Simulation summary

One NH3 molecule in borosilicate glass with a 4:15 molar ratio of boron to silicon (model composition Si30B8O72) (static structure, most stable location in one simulation box, center-to-nearest-atom distance in undisturbed glass: 2.13 Å, shortest contact: N···B 1.64 Å) was studied in r2SCAN+rVV10 (remark: the glass is a bond-switching model), where its harmonic wavenumber ν̃ of the 7th highest guest mode in a rigid glass matrix equals 860 1/cm, its harmonic wavenumber ν̃ of the 8th highest guest mode in a rigid glass matrix equals 830 1/cm, its harmonic wavenumber ν̃ of the 9th highest guest mode in a rigid glass matrix equals 490 1/cm, its harmonic wavenumber ν̃ of the 10th highest guest mode in a rigid glass matrix equals 280 1/cm, its harmonic wavenumber ν̃ of the 11th highest guest mode in a rigid glass matrix equals 250 1/cm and its harmonic wavenumber ν̃ of the 12th highest guest mode in a rigid glass matrix equals 200 1/cm.

Within r2SCAN+rVV10, one H2O molecule in a-ZrSiO4 (static structure, most stable location in one simulation box, center-to-nearest-atom distance in undisturbed glass: 2.35 Å, shortest contact: H···O 1.55 Å) (remark: a learned potential made the glass; for the intact gas, which may also react with the glass) is found to have a harmonic wavenumber ν̃ of the 7th highest guest mode in a rigid glass matrix of 390 1/cm, a harmonic wavenumber ν̃ of the 8th highest guest mode in a rigid glass matrix of 350 1/cm and a harmonic wavenumber ν̃ of the 9th highest guest mode in a rigid glass matrix of 160 1/cm.

Within r2SCAN+rVV10, one H2O molecule in a-As2Se3 (guest at the saddle point, in the migration bottleneck of one glass model, centred 2.07 Å from the nearest atom before gas insertion, tightest contact H to Se 2.15 Å) (remark: a learned potential made the glass; one of the path's saddles is unconfirmed, so the barrier may be too low; a lower path may be missing) is found to have a highest harmonic normal-mode frequency of the gas species with the glass network fixed of 3670 1/cm, a 2nd highest harmonic vibrational wavenumber of the guest in the rigid glass of 3360 1/cm, a 3rd highest harmonic eigenfrequency of the guest with the glass immobilised of 1550 1/cm, a harmonic wavenumber ν̃ of the 4th highest guest mode in a rigid glass matrix of 580 1/cm, a harmonic wavenumber ν̃ of the 5th highest guest mode in a rigid glass matrix of 470 1/cm and a harmonic wavenumber ν̃ of the 6th highest guest mode in a rigid glass matrix of 350 1/cm.

Within r2SCAN+rVV10, one HF molecule in a-SiO_x with x = 1.5 (simulation cell: Si44O66) (at one cell's bottleneck, in a ring of 7 Si and 7 O atoms, centred 2.33 Å from the nearest atom of the undisturbed glass, closest contact H to O 1.53 Å, at the transition state) (remark: the glass is a bond-switching model) is found to have a highest harmonic normal-mode frequency of the gas species with the glass network fixed of 3440 1/cm, a 2nd highest harmonic vibrational wavenumber of the guest in the rigid glass of 860 1/cm, a 3rd highest harmonic eigenfrequency of the guest with the glass immobilised of 660 1/cm, a harmonic wavenumber ν̃ of the 4th highest guest mode in a rigid glass matrix of 320 1/cm and a harmonic wavenumber ν̃ of the 5th highest guest mode in a rigid glass matrix of 170 1/cm.

Within r2SCAN+rVV10, one H2O molecule in a-CaMgSi2O6 (static structure, most stable location in one simulation box, center-to-nearest-atom distance in undisturbed glass: 0.99 Å, shortest contact: H···O 1.41 Å) (remark: a learned potential made the glass; bonds of the glass change; for the intact gas, which may also react with the glass) is found to have a highest harmonic normal-mode frequency of the gas species with the glass network fixed of 3250 1/cm, a 2nd highest harmonic vibrational wavenumber of the guest in the rigid glass of 2150 1/cm, a 3rd highest harmonic eigenfrequency of the guest with the glass immobilised of 1610 1/cm, a harmonic wavenumber ν̃ of the 4th highest guest mode in a rigid glass matrix of 1140 1/cm, a harmonic wavenumber ν̃ of the 5th highest guest mode in a rigid glass matrix of 930 1/cm and a harmonic wavenumber ν̃ of the 6th highest guest mode in a rigid glass matrix of 820 1/cm.

Within r2SCAN+rVV10, one N2 molecule in a-TiO2 (static structure, most stable location in one simulation box, center-to-nearest-atom distance in undisturbed glass: 2.51 Å, shortest contact: N···O 2.66 Å) (remark: a learned potential made the glass) is found to have a highest harmonic normal-mode frequency of the gas species with the glass network fixed of 2480 1/cm, a 2nd highest harmonic vibrational wavenumber of the guest in the rigid glass of 220 1/cm, a 3rd highest harmonic eigenfrequency of the guest with the glass immobilised of 200 1/cm, a harmonic wavenumber ν̃ of the 4th highest guest mode in a rigid glass matrix of 200 1/cm, a harmonic wavenumber ν̃ of the 5th highest guest mode in a rigid glass matrix of 170 1/cm and a harmonic wavenumber ν̃ of the 6th highest guest mode in a rigid glass matrix of 70 1/cm.

One N2 molecule in a-Na2Si2O5 (at one cell's bottleneck, in a ring of 2 Na, 4 Si and 6 O atoms, centred 2.23 Å from the nearest atom of the undisturbed glass, closest contact N to Na 2.44 Å, at the transition state) was studied in r2SCAN+rVV10 (remark: a learned potential made the glass), where its highest harmonic normal-mode frequency of the gas species with the glass network fixed equals 2480 1/cm, its 2nd highest harmonic vibrational wavenumber of the guest in the rigid glass equals 350 1/cm, its 3rd highest harmonic eigenfrequency of the guest with the glass immobilised equals 310 1/cm, its harmonic wavenumber ν̃ of the 4th highest guest mode in a rigid glass matrix equals 210 1/cm and its harmonic wavenumber ν̃ of the 5th highest guest mode in a rigid glass matrix equals 160 1/cm.

Within r2SCAN+rVV10, one Ar atom in amorphous HfAl2O5 (at one cell's bottleneck, centred 1.09 Å from the nearest atom of the undisturbed glass, closest contact Ar to O 2.43 Å, at the transition state) (remark: a learned potential made the glass; bonds of the glass change; one of the path's saddles is unconfirmed, so the barrier may be too low) is found to have a highest harmonic normal-mode frequency of the gas species with the glass network fixed of 310 1/cm and a 2nd highest harmonic vibrational wavenumber of the guest in the rigid glass of 220 1/cm.

Within r2SCAN+rVV10, one H2 molecule in a-GeSe (guest at the saddle point, in the migration bottleneck of one glass model, centred 2.4 Å from the nearest atom before gas insertion, tightest contact H to Se 2.49 Å) (remark: a learned potential made the glass; the top is approximate, as no saddle converged) is found to have a highest harmonic normal-mode frequency of the gas species with the glass network fixed of 4260 1/cm, a 2nd highest harmonic vibrational wavenumber of the guest in the rigid glass of 570 1/cm, a 3rd highest harmonic eigenfrequency of the guest with the glass immobilised of 370 1/cm, a harmonic wavenumber ν̃ of the 4th highest guest mode in a rigid glass matrix of 330 1/cm and a harmonic wavenumber ν̃ of the 5th highest guest mode in a rigid glass matrix of 230 1/cm.

One He atom in a-Ta3N5 (static structure, most stable location in one simulation box, center-to-nearest-atom distance in undisturbed glass: 2.39 Å, shortest contact: He···N 2.46 Å) was studied in r2SCAN+rVV10 (remark: a learned potential made the glass; bonds of the glass change; counted from a lower form of the glass), where its highest harmonic normal-mode frequency of the gas species with the glass network fixed equals 390 1/cm, its 2nd highest harmonic vibrational wavenumber of the guest in the rigid glass equals 330 1/cm and its 3rd highest harmonic eigenfrequency of the guest with the glass immobilised equals 240 1/cm.

Within r2SCAN+rVV10, one Ar atom in a-MgSiO3 (at one cell's bottleneck, in a ring of 3 Mg, 3 Si and 6 O atoms, centred 1.05 Å from the nearest atom of the undisturbed glass, closest contact Ar to Mg 2.29 Å, at the transition state) (remark: a learned potential made the glass; bonds of the glass change; a lower path may be missing) is found to have a highest harmonic normal-mode frequency of the gas species with the glass network fixed of 340 1/cm and a 2nd highest harmonic vibrational wavenumber of the guest in the rigid glass of 230 1/cm.

Within r2SCAN+rVV10, one Cl2 molecule in amorphous carbon-doped silicon oxide (SiCOH) with a methyl/Si molar ratio of unity (represented by Si22C22O33H66) (static structure, most stable location in one simulation box, center-to-nearest-atom distance in undisturbed glass: 2.24 Å, shortest contact: Cl···O 2.68 Å) (remark: the glass is a bond-switching model; for the intact gas, which may also react with the glass) is found to have a highest harmonic normal-mode frequency of the gas species with the glass network fixed of 510 1/cm, a 2nd highest harmonic vibrational wavenumber of the guest in the rigid glass of 140 1/cm, a 3rd highest harmonic eigenfrequency of the guest with the glass immobilised of 110 1/cm, a harmonic wavenumber ν̃ of the 4th highest guest mode in a rigid glass matrix of 90 1/cm, a harmonic wavenumber ν̃ of the 5th highest guest mode in a rigid glass matrix of 70 1/cm and a harmonic wavenumber ν̃ of the 6th highest guest mode in a rigid glass matrix of 60 1/cm.

Within r2SCAN+rVV10, one triplet O2 molecule in a-Nb2O5 (at rest in the deepest energy well of a single cell, centered 2.87 Å from the closest atom of the undisturbed matrix, with a closest O–O contact of 2.92 Å) (remark: a learned potential made the glass; the search can miss sites where the gas takes an electron or reacts) is found to have a highest harmonic normal-mode frequency of the gas species with the glass network fixed of 1630 1/cm, a 2nd highest harmonic vibrational wavenumber of the guest in the rigid glass of 140 1/cm, a 3rd highest harmonic eigenfrequency of the guest with the glass immobilised of 110 1/cm, a harmonic wavenumber ν̃ of the 4th highest guest mode in a rigid glass matrix of 100 1/cm, a harmonic wavenumber ν̃ of the 5th highest guest mode in a rigid glass matrix of 80 1/cm and a harmonic wavenumber ν̃ of the 6th highest guest mode in a rigid glass matrix of 60 1/cm.

One H2O molecule in a-GeO2 (static structure, most stable location in one simulation box, center-to-nearest-atom distance in undisturbed glass: 2.35 Å, shortest contact: H···O 1.74 Å) was studied in r2SCAN+rVV10 (remark: a learned potential made the glass), where its harmonic wavenumber ν̃ of the 7th highest guest mode in a rigid glass matrix equals 380 1/cm, its harmonic wavenumber ν̃ of the 8th highest guest mode in a rigid glass matrix equals 280 1/cm and its harmonic wavenumber ν̃ of the 9th highest guest mode in a rigid glass matrix equals 210 1/cm.

Within r2SCAN+rVV10, one NH3 molecule in organosilicate glass (SiCOH) with 25% of its bridges as Si-CH2-Si (Si32C16O48H32 model) (at one cell's bottleneck, in a ring of 10 Si, 3 C and 7 O atoms, centred 2.07 Å from the nearest atom of the undisturbed glass, closest contact H to O 1.94 Å, at the transition state) (remark: the glass is a bond-switching model) is found to have a highest harmonic normal-mode frequency of the gas species with the glass network fixed of 3590 1/cm, a 2nd highest harmonic vibrational wavenumber of the guest in the rigid glass of 3590 1/cm, a 3rd highest harmonic eigenfrequency of the guest with the glass immobilised of 3470 1/cm, a harmonic wavenumber ν̃ of the 4th highest guest mode in a rigid glass matrix of 1650 1/cm, a harmonic wavenumber ν̃ of the 5th highest guest mode in a rigid glass matrix of 1650 1/cm and a harmonic wavenumber ν̃ of the 6th highest guest mode in a rigid glass matrix of 1110 1/cm.

Within r2SCAN+rVV10, one H2 molecule in a-SnO2 (at one cell's bottleneck, in a ring of 4 Sn and 4 O atoms, centred 1.63 Å from the nearest atom of the undisturbed glass, closest contact H to O 1.95 Å, at the transition state) (remark: a learned potential made the glass; for the intact gas, which may also react with the glass; a lower path may be missing) is found to have a highest harmonic normal-mode frequency of the gas species with the glass network fixed of 4270 1/cm, a 2nd highest harmonic vibrational wavenumber of the guest in the rigid glass of 1190 1/cm, a 3rd highest harmonic eigenfrequency of the guest with the glass immobilised of 1060 1/cm, a harmonic wavenumber ν̃ of the 4th highest guest mode in a rigid glass matrix of 830 1/cm and a harmonic wavenumber ν̃ of the 5th highest guest mode in a rigid glass matrix of 550 1/cm.

Within r2SCAN+rVV10, one NH3 molecule in a-GeSe2 (guest at the saddle point, in the migration bottleneck of one glass model, centred 2.15 Å from the nearest atom before gas insertion, tightest contact H to Se 2.62 Å) (remark: a learned potential made the glass; one of the path's saddles is unconfirmed, so the barrier may be too low; a lower path may be missing) is found to have a highest harmonic normal-mode frequency of the gas species with the glass network fixed of 3560 1/cm, a 2nd highest harmonic vibrational wavenumber of the guest in the rigid glass of 3540 1/cm, a 3rd highest harmonic eigenfrequency of the guest with the glass immobilised of 3420 1/cm, a harmonic wavenumber ν̃ of the 4th highest guest mode in a rigid glass matrix of 1620 1/cm, a harmonic wavenumber ν̃ of the 5th highest guest mode in a rigid glass matrix of 1610 1/cm and a harmonic wavenumber ν̃ of the 6th highest guest mode in a rigid glass matrix of 1080 1/cm.

One Ar atom in a-TiSi2O6 (at one cell's bottleneck, in a ring of 3 Ti, 3 Si and 6 O atoms, centred 2.11 Å from the nearest atom of the undisturbed glass, closest contact Ar to O 2.64 Å, at the transition state) was studied in r2SCAN+rVV10 (remark: a learned potential made the glass), where its highest harmonic normal-mode frequency of the gas species with the glass network fixed equals 250 1/cm and its 2nd highest harmonic vibrational wavenumber of the guest in the rigid glass equals 210 1/cm.

Within r2SCAN+rVV10, one Kr atom in amorphous LaAlO3 (at one cell's bottleneck, centred 1.81 Å from the nearest atom of the undisturbed glass, closest contact Kr to O 2.56 Å, at the transition state) (remark: a learned potential made the glass; bonds of the glass change; what the saddle joins is unconfirmed; the barrier is only a lower bound for its path; a lower path may be missing) is found to have a highest harmonic normal-mode frequency of the gas species with the glass network fixed of 200 1/cm and a 2nd highest harmonic vibrational wavenumber of the guest in the rigid glass of 130 1/cm.